DFT results

crystal & symmetry & system & method & remark & H2O dissociation final-state energy EFS (adjacent fragments, ML potential energies and geometries) [eV] \\
\hline
RhCu3 intermetallic & I4/mmm & (1 1 2) face & PET-MAD, on structures that it relaxed and DFT didn't & on (112), next to Cu and Rh & -0.67 \\
BaNb7O9 (barium niobium oxide) & P4/mmm & (0 0 1) face & PET-MAD, on structures that it relaxed and DFT didn't & on the BaO side of (001), O next to Ba, H to O & -1.32 \\